First-principles data

A Ga atom (bonded to 5 O; 3.31 Å from the defect) at interstitial H (charge +1; as a hydroxyl; nearest metals Ga at 2.3 Å, Zn at 2.4 Å, Zn at 2.8 Å, Ga at 3.0 Å and Ga at 3.3 Å) in amorphous ternary oxide containing gallium and zinc in a mole ratio of 5 to 1 was studied in HSE06 on r2SCAN geometries (remark: such values missed their lab check; a learned potential made the glass), where its ⁷¹Ga quadrupolar coupling constant C_Q equals 20.4 MHz.

C on Hf's site near the interface of monoclinic HfO2(001) on amorphous SiO2 (0.4 Å into the monoclinic HfO2 from interface 2, at a site bonded to 7 O, Fermi level at the VBM of monoclinic HfO2, against graphite and hcp Hf) was studied in HSE (remark: one site in one model; includes a wider rearrangement of the stack; its depth differs with its charge; a hybrid's energy for a metal is a doubtful reference; not checked against measurements), where its formation energy of the defect with charge q = -2 equals 16.70 eV.